* amorphous InGaZnO4 of low density (5.53 g/cm³), O atom (bonded to 2 In and 1 Zn; 3.47 Å from the defect) at an O vacancy (charge +2; the missing O was bonded to 3 In; nearest metals In at 2.3 Å, In at 2.4 Å, In at 3.0 Å, Ga at 3.5 Å and In at 3.6 Å): LAK on r2SCAN geometries (remark: such values missed their lab check; a learned potential made the glass; includes a lasting rearrangement of the glass) ¹⁷O quadrupole coupling constant (C_Q) 5.42 MHz